Calculated properties

1. O₆PbTi₂ (P-31m): HSE magnetic moment per atom 0.00 μB per atom